{"compound": "anatase-type TiO2 containing 1 oxygen vacancy and 2 Ti-site Nd for every 16 formula units", "system": "stress-free P1 structure, lowest-energy arrangement identified", "method": "r²SCAN+rVV10", "remark": "not checked against measurements; the anatase cell is partly reconstructed", "largest displacement magnitude u_max from ideal positions [Å]": 1.59}